Calculated properties

1. triclinic Se10 Sn3 Ti2 (P-1), substitutional germanium on the tin site (site 2 of 2), site fraction 1/6: rVV10 cell length a 3.754 Å, unit cell dimension b 9.031 Å, unit-cell edge length c 11.86 Å, ⟨d⟩ from the doped site to its 6 NNs 2.714 Å, ΔV_atom/V_atom -1.327 %
2. trigonal Ge1 Ni2 Zn2(10-10) slab (P-3m1), film thickness 13.6 Å: r2SCAN+rVV10 work function φ 4.48 eV
3. Zr5MnSb3 (P63/mcm), Nb substituting for Zr (8-fold site), 1 in 20: HSE DOS within ~0.4 eV of EF 0.494 states/eV per atom, spin polarization near EF -4.35 %, net spin magnetisation per cell 14.3 μB, largest local spin magnetic moment μ_spin 4.242 μB
4. monoclinic Pt3 S1 Se7 V1 (Pm), neutral selenium antisite on the platinum site (site 3 of 3), cell size N_atoms = 24: DFT-LDA DOS within ~0.4 eV of EF 0.384 states/eV per atom, spin polarization near EF 36.55 %, net spin magnetisation per cell 2.832 μB, largest local spin magnetic moment μ_spin 1.569 μB
5. triclinic Ag11 Ca1 Zn1 (P-1), neutral zinc antisite on the silver site (next to 12 Ag, 1 Ca and 1 Zn), vs. pure elements, 26 atoms/cell: AM05 (remark: doubtful: it includes the strain energy of another functional's geometry) energy of formation 0.10 eV
6. tetragonal Co3 Fe4 Ni9 (P-4m2): r²SCAN formation enthalpy -0.11 eV per atom
7. tetragonal thorium tetrachloride (ThCl4) (I41/a), (001) surface, film thickness 12.8 Å: r²SCAN surface energy 0.27 J/m^2
8. BaYF5 (P4/mmm), Ti substituting for Y, 1 in 4: vdW-DF-C09 net spin magnetisation per cell 1 μB, largest local spin magnetic moment μ_spin 0.934 μB
9. tetragonal Mo1 Ni1 P2 Sr1(100) slab (I-4m2), film thickness 3.9 Å: GGA-PBEsol (remark: doubtful: differences from other cells or methods may come from unequal k-meshes, smearings or other settings) largest local spin magnetic moment μ_spin 0.994 μB
10. Cs2AuCdO (P21/m), (010) surface, 7.3 Å film: r2SCAN+D3(BJ) work function φ 2.45 eV
11. orthorhombic bismuth manganite (BiMnO3) (Pnma): r2SCAN+rVV10 DOS within ~0.4 eV of EF 0.136 states/eV per atom, spin polarization near EF 100 %, largest local spin magnetic moment μ_spin 3.591 μB; vs experimental value: BiMnO3 (monoclinic perovskite, C2): ordered moment = 3.2 μB (for Mn, 20 K, neutron powder diffraction)
12. triclinic P4 Zr7 (P-1), substitutional arsenic on the phosphorus site (site 4 of 4), site fraction 1/16: GGA-PBEsol substitutional energy 0.55 eV